ωB97M-V//ωB97X-D3(BJ) predicts that gaseous Ir(MeCp) (name: (methylcyclopentadienyl)iridium) (remark: the singlet is spin-contaminated, so the true gap is probably about twice this) has an electronic energy difference (singlet minus triplet) of 0.23 eV.

ωB97M-V//ωB97X-D3(BJ) predicts that gaseous SiEt⁻ (triplet, anion of: ethylsilicon) (remark: the singlet is spin-contaminated, so the true gap is probably about twice this) has an electronic energy difference (singlet minus triplet) of 0.25 eV.

ωB97M-V//ωB97X-D3(BJ) predicts that gaseous Ti(C5Me5)(OMe) (name: methoxo(pentamethylcyclopentadienyl)titanium) (remark: the singlet is spin-contaminated, so the true gap is probably about twice this) has an electronic energy difference (singlet minus triplet) of 0.29 eV.

B2GP-PLYP-D3(BJ)//ωB97X-D3(BJ) predicts that gaseous WCl5(OMe2)⁻ (triplet, anion of: pentachloro(dimethyl ether)tungsten) (remark: the singlet is spin-contaminated, so the true gap is probably about twice this) has an electronic energy difference (singlet minus triplet) of 0.34 eV.

r2SCAN-D4//ωB97X-D3(BJ) gives gaseous Ti(SH)⁺ (triplet, cation of: (sulfanyl)titanium) (remark: the singlet is spin-contaminated, so the true gap is probably about twice this) an electronic energy difference (singlet minus triplet) of 0.52 eV.

ωB97M-V//ωB97X-D3(BJ) gives gaseous TiF2 (name: titanium difluoride) (remark: the singlet is spin-contaminated, so the true gap is probably about twice this) an electronic energy difference (singlet minus triplet) of 0.33 eV.

r2SCAN-D4//ωB97X-D3(BJ) predicts that gaseous MoO(Me-amd)⁻ (triplet, anion of: (N,N'-dimethylacetamidinato)oxomolybdenum) (remark: the singlet is spin-contaminated, so the true gap is probably about twice this; a ground state's spin is unsure) has an electronic energy difference (singlet minus triplet) of -0.14 eV.

B2GP-PLYP-D3(BJ)//ωB97X-D3(BJ) gives gaseous PtF6 (name: platinum hexafluoride) (remark: the singlet is spin-contaminated, so the true gap is probably about twice this) an electronic energy difference (singlet minus triplet) of 0.14 eV.

r2SCAN-D4//ωB97X-D3(BJ) gives gaseous TiCp(NMe2) (name: (cyclopentadienyl)(dimethylamido)titanium) (remark: the singlet is spin-contaminated, so the true gap is probably about twice this) an electronic energy difference (singlet minus triplet) of 0.34 eV.

r2SCAN-D4//ωB97X-D3(BJ) predicts that gaseous MoO(acac)⁺ (triplet, cation of: (acetylacetonato)oxomolybdenum) (remark: the singlet is spin-contaminated, so the true gap may differ much) has an electronic energy difference (singlet minus triplet) of 0.18 eV.

PBE0-D3(BJ)//ωB97X-D3(BJ) predicts that gaseous NiCp⁻ (triplet, anion of: (cyclopentadienyl)nickel) (remark: the singlet is spin-contaminated, so the true gap is probably about twice this; a ground state's spin is unsure) has an electronic energy difference (singlet minus triplet) of 0.12 eV.

ωB97M-V//ωB97X-D3(BJ) predicts that gaseous RuH(PF3)⁺ (triplet, cation of: hydrido(trifluorophosphine)ruthenium) (remark: the singlet is spin-contaminated, so the true gap is probably about twice this) has an electronic energy difference (singlet minus triplet) of 0.29 eV.